Calculations on a film of SiC(110) [F-43m] on Cu3VS4(110) [P-43m] with r²SCAN+rVV10 yield a work of separation of 1.35 J m-2, a minimum atom–atom distance between film and substrate of 1.97 Å and an interfacial dipole energy of 0.87 eV. Calculations on a film of BaTiF6(01-12) [R-3m] on GaF3(10-14) [R-3c] with r²SCAN+rVV10 yield a work of separation of 0.85 J m-2, a minimum atom–atom distance between film and substrate of 1.91 Å and an interfacial dipole energy of -2.10 eV. Calculations on P21/m TiS3(001) on P42/nmc ZrO2(001) with r²SCAN+rVV10 yield a work of separation of 0.29 J m-2, a minimum atom–atom distance between film and substrate of 3.08 Å and an interfacial dipole energy of -0.07 eV. Calculations on I4/mmm TiAl3(001) on Pm-3m Ti3AlC(100) with r²SCAN+rVV10 yield a work of separation of 3.52 J m-2, a minimum atom–atom distance between film and substrate of 2.06 Å and a contact potential difference V_CPD of 0.08 eV.